First-principles data

## tantalum heminitride (Ta2N) in P-31m, no. 162, point defect O_i, under 1 bar of O2, if no compound forms
r2SCAN+rVV10 on rescaled r2SCAN geometries results
remark: not checked against measurements; beyond the dilute limit, so only a formal value
common logarithm of the equilibrium O-to-host atom ratio in solid solution at 100 °C: 20.6
common logarithm of the equilibrium O-to-host atom ratio in solid solution at 400 °C: 9.1
common logarithm of the equilibrium O-to-host atom ratio in solid solution at 800 °C: 3.9

## rhodium monosilicide (RhSi) in Pnma, no. 62, point defect O_i, under 1 bar of O2, if no compound forms
PBEsol on rescaled r2SCAN geometries results
remark: not checked against measurements
common logarithm of the equilibrium O-to-host atom ratio in solid solution at 100 °C: -8.9
common logarithm of the equilibrium O-to-host atom ratio in solid solution at 400 °C: -7.2
common logarithm of the equilibrium O-to-host atom ratio in solid solution at 800 °C: -6.3

## titanium (Ti) in P6_3/mmc, no. 194, point defect O_i, under 1 bar of O2, if no compound forms
RPBE on rescaled r2SCAN geometries results
remark: the same calculation in r2SCAN missed its lab check on heats of solution; beyond the dilute limit, so only a formal value
common logarithm of the equilibrium O-to-host atom ratio in solid solution at 100 °C: 63.7
common logarithm of the equilibrium O-to-host atom ratio in solid solution at 400 °C: 33.2
common logarithm of the equilibrium O-to-host atom ratio in solid solution at 800 °C: 19.1

## tungsten monocarbide (WC) in P-6m2, no. 187, point defect O_i, under 1 bar of O2, if no compound forms
PBEsol on rescaled r2SCAN geometries results
remark: not checked against measurements
common logarithm of the equilibrium O-to-host atom ratio in solid solution at 100 °C: -34.4
common logarithm of the equilibrium O-to-host atom ratio in solid solution at 400 °C: -21.5
common logarithm of the equilibrium O-to-host atom ratio in solid solution at 800 °C: -15.5